First-principles data

[HSE06] argutite (GeO2), V_{Ge}, charge 0, spin 1, about Cs symmetry, nucleus: O with 3 Ge at 1.83 to 1.90 Å, 4.49 Å from the atom with the most spin, mean of 2 alike (remark: a lower, rearranged state exists; the state is in doubt; the ground state is unsure): ¹⁷O A_iso = -2.43 MHz, ¹⁷O anisotropic hfi parameter (A∥ − a)/2 = -0.76 MHz, oxygen-17 quadrupole coupling constant (QCC) = 7.50 MHz, quadrupolar asymmetry parameter η_Q = 0.16, integrated spin magnetization in the atom's Voronoi volume = 0.008 electrons, atomic s spin population ρ_s (PAW sphere) = 0.001 electrons